According to r2SCAN+rVV10, the reaction B-C + NH3 → B-NH2 + H-C of one molecule with one B-C bond in H-containing amorphous SiBCN (8 at.% H, simulated as Si₂₈B₂₄N₅₄C₈H₁₀) (on average for 3 bonds taken as representative) (remark: barely checked against measurements; the glass is a bond-switching model; this glass's gap and easiest reactions may be those of defects; probably about 0.2 eV too low, to judge by coupled cluster on molecules; at some sites it includes the molecule's move from another atom, where it may react more easily) has an activation energy Ea from the lowest-energy pre-reaction state at the bond of 2.63 eV.